Computed values

[r²SCAN+rVV10] α-cristobalite SiO2(101) with 4.9 single silanols per nm², band of the antisymmetric Si-O stretch of O bonded to C and Si (mixed with the skeletal bend at Si bonded to C and three O; 2 modes per cell) at the reacting site after the step O-H* + Si(nPr)(OMe)3 → O-Si(nPr)(OMe)2* + MeOH, 1.6 nm² cell (remark: not checked against measurements; the product may have lower forms): IR intensity per cell from the dynamic dipole normal to the surface = 2.0 km/mol
[r²SCAN+rVV10] clean (2 × 1) Si(001) surface, band of the scissor of SnH2 bonded to Ge (one mode per cell) at the reacting site after the step SnH4(g) → SnH3* + H* (at neighbouring atoms of two dimers in one row (bare Si and bare Ge)), 2.4 nm² surface cell (remark: not checked against measurements; the product may have lower forms): IR intensity per cell from the dynamic dipole normal to the surface = 62 km/mol
[r²SCAN+rVV10] monoclinic HfO2(001) after amination, bearing bridging NH2 at 3.8 nm⁻² and bridging OH at 3.8 nm⁻², band of the Hf-Cl stretch of Cl bonded to Hf (the higher in wavenumber of 2 such; one mode per cell) at the reacting site after the step N-H* + HfCl4 → N-HfCl3* + HCl, 1.1 nm² surface cell (remark: not checked against measurements; the product may have lower forms): IR intensity per cell from the dynamic dipole normal to the surface = 20 km/mol
[GGA-PBEsol] a-InGaZnO4 terminated by OH at an areal density of 6.9 nm⁻², band of the C-C stretch of CH3 bonded to C (mixed with the rock of CH3 bonded to C; the 2nd highest in wavenumber of 4 such; one mode per cell) at the reacting site before the step O-SiH2(NHtBu)* + H2O → O-SiH2(OH)* + tBuNH2 (earlier: SiH2(NHtBu)2 binds at O-H and loses NHtBu as tBuNH2), 1.2 nm² surface cell (remark: not checked against measurements; one small patch, and a learned potential made the glass; rough, from few k-points): absolute IR intensity A per cell (E ∥ surface, both directions summed) = 57 km/mol
[r²SCAN+rVV10] β-Si3N4(0001) with 6.0 NH2/nm² and 6.0 NH/nm², band of the wag of NH2 bonded to Hf and Si (the 3rd highest in wavenumber of 3 such; one mode per cell) at the reacting site before the step N-H* + N-HfCl3* → (N)2HfCl2* + HCl (earlier: HfCl4 binds at N-H and loses Cl as HCl), 1.5 nm² surface cell (remark: not checked against measurements; less sure, as it couples to atoms that were held): IR intensity per cell from the dynamic dipole normal to the surface = 13 km/mol
[r²SCAN+rVV10] clean (0001) surface of ruthenium, band of the umbrella of CH3 bonded to C (2 modes per cell) at the reacting site after the step AlMe2(OiPr) → AlMe(OiPr)* + Me*, 1.0 nm² surface cell (remark: not checked against measurements; the product may have lower forms): IR intensity per cell from the dynamic dipole normal to the surface = 8.5 km/mol
[r²SCAN+rVV10] clean (110) surface of molybdenum, band of the twist of NH2 bonded to two Mo (mixed with the wag of NH2 bonded to two Mo; the higher in wavenumber of 2 such; one mode per cell) at the reacting site after the step N2H4 → NH2* + NH2* (N2H4 dissociates at its N-N bond), 1.1 nm² surface cell (remark: not checked against measurements; the product may have lower forms): IR intensity per cell from the dynamic dipole normal to the surface = 0.0 km/mol